1. SrO2 (I4/mmm): r2SCAN theoretical band gap 3.47 eV
2. Ge3Br2Cl4 (P-1, No. 2): HSE06 theoretical band gap 3.36 eV
3. TiZnSi (P4/nmm): r2SCAN theoretical band gap 0.00 eV
4. GaHf2GeTe2 (P-4m2, No. 115): r2SCAN theoretical band gap 0.00 eV
5. LuTi2O5Br (Cm, No. 8): HSE06 theoretical band gap 4.19 eV
6. K3BaMgSi (P4/nmm, No. 129): r2SCAN theoretical band gap 0.00 eV
7. MoO2-type TcO2: r2SCAN theoretical band gap 0.45 eV
8. ordered Sn0.5Si0.5O2 (Cmcm, No. 63): HSE06 theoretical band gap 3.75 eV